{"compound": "TiRu2Ge(1 1 0) surface", "space_group": "Fm-3m", "system": "film thickness 4.3 Å", "method": "TASK", "density of states N(E) averaged over approximately EF ± 0.2 eV [states/eV per atom]": 0.566}
{"compound": "NiAs-type cobaltous sulfide", "space_group": "P6_3/mmc", "method": "rev-vdW-DF2", "density of states N(E) averaged over approximately EF ± 0.2 eV [states/eV per atom]": 0.776, "average electron speed at the Fermi level [10⁵ m/s]": 3.207}